Crystal & Space group & Functional & Remark & ΔE$_{mix}$ vs. P3121 Te and P3121 Se [meV per atom] \\
\hline
TeSe$_{11}$ & C2, #5 & r2SCAN+rVV10+SOC & doubtful: it includes the strain energy of another functional's geometry & 2.680 \\
TeSe2 & P1 & PBEsol & - & -23.41 \\